When CdHgZnSe3 [P3m1] is calculated with MACE-MPA-0 (machine-learned potential), the Voigt–Reuss–Hill shear modulus is 14.65 GPa, the Young's modulus (Voigt–Reuss–Hill average) is 39.51 GPa, the second-order elastic constant C11 is 66.62 GPa, the second-order elastic constant C12 is 32.26 GPa, the second-order elastic constant C13 is 28.66 GPa and the second-order elastic constant C33 is 78.52 GPa.